DFT results

- Li7N2Cl (R-3m, no. 166): DD-r2SCANH minimum direct energy gap less the fundamental gap with the dielectric-dependent hybrid DD-r²SCANH 0.12 eV
- nitrosyl iodide (Pnma, no. 62): DD-r2SCANH with spin-orbit coupling minimum direct energy gap less the fundamental gap with the dielectric-dependent hybrid DD-r²SCANH 0.11 eV
- M-type lutetium orthotantalate (C2/c, no. 15): DD-r2SCANH with spin-orbit coupling minimum direct energy gap less the fundamental gap with the dielectric-dependent hybrid DD-r²SCANH 0.15 eV
- CaBeO2 (P3121): DD-r2SCANH minimum direct energy gap less the fundamental gap with the dielectric-dependent hybrid DD-r²SCANH 0.20 eV
- Rb3Al2(PO4)3 (Cmc21, no. 36): DD-r2SCANH with spin-orbit coupling minimum direct energy gap less the fundamental gap with the dielectric-dependent hybrid DD-r²SCANH 0.00 eV
- TlLaO2 (R-3m, no. 166): DD-r2SCANH with spin-orbit coupling minimum direct energy gap less the fundamental gap with the dielectric-dependent hybrid DD-r²SCANH 0.00 eV
- low-pressure magnesium boronitride: DD-r2SCANH minimum direct energy gap less the fundamental gap with the dielectric-dependent hybrid DD-r²SCANH 0.00 eV
- IrSi3P3 (Cm, no. 8): DD-r2SCANH with spin-orbit coupling minimum direct energy gap less the fundamental gap with the dielectric-dependent hybrid DD-r²SCANH 0.60 eV
- Re3S2Br5 (R3, no. 146): DD-r2SCANH with spin-orbit coupling minimum direct energy gap less the fundamental gap with the dielectric-dependent hybrid DD-r²SCANH 0.01 eV
- Sn5O6 (P21/c, no. 14): DD-r2SCANH with spin-orbit coupling minimum direct energy gap less the fundamental gap with the dielectric-dependent hybrid DD-r²SCANH 0.12 eV
- sodium hafnate (C2/m, no. 12): DD-r2SCANH with spin-orbit coupling minimum direct energy gap less the fundamental gap with the dielectric-dependent hybrid DD-r²SCANH 0.00 eV
- lutetium oxide chloride (R-3m, no. 166): DD-r2SCANH with spin-orbit coupling minimum direct energy gap less the fundamental gap with the dielectric-dependent hybrid DD-r²SCANH 0.25 eV
- BaSiB2O6 (P1, no. 1): DD-r2SCANH with spin-orbit coupling minimum direct energy gap less the fundamental gap with the dielectric-dependent hybrid DD-r²SCANH 0.09 eV
- LiBC2O4F2 (Cmcm, no. 63): DD-r2SCANH minimum direct energy gap less the fundamental gap with the dielectric-dependent hybrid DD-r²SCANH 0.16 eV
- NaBeBP2 (I-4m2, no. 119): DD-r2SCANH minimum direct energy gap less the fundamental gap with the dielectric-dependent hybrid DD-r²SCANH 0.09 eV
- Be3Sc2S6 (P2/m, no. 10): DD-r2SCANH minimum direct energy gap less the fundamental gap with the dielectric-dependent hybrid DD-r²SCANH 0.05 eV
- cubic Pb2MgTeO6: DD-r2SCANH with spin-orbit coupling minimum direct energy gap less the fundamental gap with the dielectric-dependent hybrid DD-r²SCANH 0.00 eV
- KBiTe2 (R-3m): DD-r2SCANH with spin-orbit coupling minimum direct energy gap less the fundamental gap with the dielectric-dependent hybrid DD-r²SCANH 0.12 eV
- germanous oxide (R3m, no. 160): DD-r2SCANH with spin-orbit coupling minimum direct energy gap less the fundamental gap with the dielectric-dependent hybrid DD-r²SCANH 0.17 eV
- potassium calcium trifluoride (R3c, no. 161): DD-r2SCANH minimum direct energy gap less the fundamental gap with the dielectric-dependent hybrid DD-r²SCANH 0.04 eV
- Cs2NaIrF6 (Fm-3m): DD-r2SCANH with spin-orbit coupling minimum direct energy gap less the fundamental gap with the dielectric-dependent hybrid DD-r²SCANH 0.00 eV
- ZnWO4 (P2/c): DD-r2SCANH with spin-orbit coupling minimum direct energy gap less the fundamental gap with the dielectric-dependent hybrid DD-r²SCANH 0.04 eV
- Ba2YPaO6 (Fm-3m, no. 225): DD-r2SCANH with spin-orbit coupling minimum direct energy gap less the fundamental gap with the dielectric-dependent hybrid DD-r²SCANH 0.05 eV
- Mg2SiSe4 (I-42m): DD-r2SCANH with spin-orbit coupling minimum direct energy gap less the fundamental gap with the dielectric-dependent hybrid DD-r²SCANH 0.18 eV